MACE-MPA-0 (machine-learned potential) gives a (001) slab of TiNbN2 [I4_1/amd, #141] (6.4-Å-thick slab) a γ_surf of 1.09 J m-2. PET-OMat-S (machine-learned potential) gives a neutral silicon vacancy (VSi) (site 2 of 4) in ordered Sn0.2Si0.8C [R3m, #160] (40-atom host supercell, chemical potentials taken from the elemental phases) a defect formation energy of 6.75 eV. PW91 predicts that a (010) slab of TaWSi4 [Cmmm, #65] (4.0-Å-thick slab) has a work function of 4.46 eV. PET-OMat-S (machine-learned potential) predicts that Sn5CGe4 [Imm2] has a Voigt–Reuss–Hill shear modulus of 32.26 GPa, a Young's modulus (Voigt–Reuss–Hill average) of 80.16 GPa and a highest zone-center phonon frequency of the computed cell of 507.2 cm^-1. PBE+D3(BJ) predicts that the (100) surface of AgLiS [Cmcm] (4.5 Å film) has a conduction band minimum below the vacuum level of 3.07 eV. PBE+D3(BJ) gives a substitutional iodine impurity at the selenium site (ISe) (next to 1 Bi and 2 Sb) in a sheet of BiSbSe2Te (1/8 substitution) a work function of 4.58 eV. GFN1-xTB (tight binding) predicts that ordered Si0.375Ge0.625 [P-43m, #215] has a volume per atom of 23.4 Å3/atom. r2SCAN meta-GGA predicts that a (010) slab of Mg2SnS3 [Immm, #71] (13.7-Å-thick slab) has a γ_surf of 0.22 J m-2. DFT (PBEsol) gives a (010) slab of PtNiGeSi [P2_1/m, #11] (7.0-Å-thick slab) a γ_surf of 1.72 J m-2. r2SCAN meta-GGA predicts that a (001) slab of YbSi [Cmcm, #63] (5.8-Å-thick slab) has a mean distance to the closest neighbouring atom of 2.712 Å, a film thickness measured between the outermost atomic centers of 4.094 Å and a minimum atomic pair distance r_min of 2.355 Å. HSE03 predicts that an isolated sheet of SnGeBi4Se8 (remark: doubtful) has a conduction band minimum below the vacuum level of 5.75 eV. PBE+D3(BJ) predicts that a substitutional phosphorus impurity at the sulfur site (PS) (site 3 of 4) in WSSe [P3m1, #156] (1/12 substitution) has a lattice parameter a of 3.221 Å, a lattice parameter c of 24.62 Å, an average nearest-neighbor distance at the 3-coordinate dopant site of 2.436 Å and a change in cell volume per atom of -0.664 %. WC gives a (110) slab of fcc aluminium (14.2-Å-thick slab) an electronic density of states near the Fermi level (within about 0.2 eV) of 0.431 states/eV per atom. optB88-vdW gives wurtzite gallium mononitride [P6_3mc, #186] (remark: doubtful: it includes the strain energy of another functional's geometry) a ΔE_f of -0.72 eV per atom. In the lab, it shows a formation enthalpy of -37.7 kcal/mol (N2 equilibrium pressure). RPBE predicts that a (110) slab of zinc blende indium monoantimonide (4.6-Å-thick slab) has an IP of 4.50 eV. When it is measured, the ionisation energy is 4.77 eV (single crystal, (110) face, 300 K, p-type, 5e14 cm-3, photoelectric emission). r2SCAN meta-GGA gives the (010) surface of MnP-type PdGe [Pnma] (7.1 Å film) (remark: doubtful: it includes the strain energy of another functional's geometry) a γ_surf of 1.26 J m-2. HSE06@PBE gives ordered Hf0.5Zr0.5O2 [Cmmm, #65] a calculated direct gap E_g,dir of 5.545 eV. r2SCAN0 gives Cd2ZnSeTe2 [Imm2] a calculated max. energy gap near E_F of 2.617 eV and a calculated energy of the lowest unoccupied state relative to the highest occupied state of 2.617 eV. MEAM (force field) gives a (100) slab of MoPt [Pmma, #51] (6.8-Å-thick slab) a γ_surf of 2.29 J m-2. HSE06@PBE gives HfSn2S6 [R-3, #148] a calculated direct gap E_g,dir of 1.887 eV. DFT-LDA gives a (11-20) slab of InBSb2 [P3m1, #156] (6.1-Å-thick slab) (remark: doubtful) an electronic density of states near the Fermi level (within about 0.2 eV) of 0.162 states/eV per atom. DFT (PBE) predicts that a neutral copper vacancy (VCu) in Al2Cu [P-3m1, #164] (27 atoms/cell) has an average outward breathing displacement of the defect's nearest neighbours of -0.011 Å and a displacement d_max of the most displaced host atom of 0.074 Å. PET-OMat-S (machine-learned potential) predicts that a neutral ruthenium-on-nickel antisite defect (RuNi) in Ru3Ni [P-6m2, #187] ((0001) biaxial strain ε = +1%, 36-atom cell, Ru-rich limit) has a defect formation energy of 0.18 eV. DFT (PBEsol) gives a (110) slab of argutite (germanium(IV) oxide) (9.5-Å-thick slab) a calculated direct gap E_g,dir of 1.035 eV. As measured, bulk GeO2 (rutile, P42/mnm) has a band gap of 4.68 eV. HSE06@PBE predicts that a (110) slab of cubic thallium monoiodide (8.9-Å-thick slab) has a conduction band minimum below the vacuum level of 3.61 eV. In experiments on TlI (Cmcm), the electron affinity is 3 eV (p-type). rev-vdW-DF2 predicts that InSbTe3 [R3m, #160] (remark: doubtful) has an electronic density of states near the Fermi level (within about 0.2 eV) of 0.185 states/eV per atom. PET-MAD-S 1.6 (machine-learned potential) gives a (11-20) slab of GaAlNP [R3m, #160] (5.2-Å-thick slab) a γ_surf of 0.80 J m-2. PBE+D3(BJ) predicts that a (100) slab of CuAlH4 [Cmmm, #65] (8.8-Å-thick slab) (remark: doubtful: it includes the strain energy of another functional's geometry) has a γ_surf of 1.23 J m-2. EAM (force field) gives Mg3Ag5 [C222, #21] (remark: doubtful: it relaxed to a cell whose proportions differ from the given one's by over 8%) a bulk modulus K of 74 GPa. SevenNet-0 (machine-learned potential) predicts that the (001) surface of NaBiF6 [Fm-3m] (4.3 Å film) has a γ_surf of 0.08 J m-2. optB86b-vdW gives a (100) slab of yttrium vanadate (YVO4) [I4_1/amd, #141] (3.6-Å-thick slab) (remark: doubtful: it includes the strain energy of another functional's geometry) a γ_surf of 0.81 J m-2. rVV10 gives an isolated sheet of InCr3O4Cl4 [Pmm2, #25] (2-layer) a mean distance to the closest neighbouring atom of 2.150 Å, a thickness between the outermost atoms of 13.16 Å and an average layer-to-layer distance of 7.843 Å.